Computed values

| Crystal | Space group | Functional | Result |
|---|---|---|---|
| Ba2YGaTe5 | Cmc21 | an optimally tuned hybrid (PBE-based, with a spin-orbit correction) | theoretical energy difference ΔEg between the smallest direct and fundamental band gaps using the optimally tuned (OT) hybrid 0.00 eV |
| orthorhombic N2 Ti1 W1 | Pnma | DFT (r2SCAN) | G 162 GPa; E-modulus 415 GPa |